Calculated properties

crystal; symmetry; system; functional; remark; highest optical phonon frequency at Γ [cm-1]
Co4GeSi3; R3, No. 146; at 4.5 gigapascals; GGA-PBE; without LO-TO splitting; 423